Computed values

Within optB86b-vdW, NaLi$_5$TePo$_2$ in Imm2 (remark: doubtful: it includes the strain energy of another functional's geometry) is found to have an energy relative to the composition-weighted average of Na$_6$TePo$_2$ and Li$_6$TePo$_2$ in their Immm forms of 19.11 meV atom⁻¹.

Within optB86b-vdW, Na$_3$Li$_3$TePo$_2$ in Imm2 (remark: doubtful: it includes the strain energy of another functional's geometry) is found to have an energy relative to the composition-weighted average of Na$_6$TePo$_2$ and Li$_6$TePo$_2$ in their Immm forms of 42.62 meV atom⁻¹.